Calculated properties

Formula  Symmetry  Method  Bulk modulus [GPa]
Mg₂Pd₃O₈  #12  r²SCAN  137
Ti₂Ni₂Au  #127  r²SCAN  179
CaMgPtIn  #38  r²SCAN  64
Zr5NbZn4  P4/mmm  r²SCAN  113
GdTl3  Pm-3m  r²SCAN  53
Mn2AsP  P-6m2  r²SCAN  74
La3Cu2Zn9  Immm  r²SCAN  74
CaCuAl₃  #107  r²SCAN  74
Hf4AlC2Sb  P-6m2  r²SCAN  146
Y₂FeRuSi₂  #115  r²SCAN  103
ZrTi2Te  Cmcm  r²SCAN  115
Y5Ru2Bi  I4/mcm  r²SCAN  60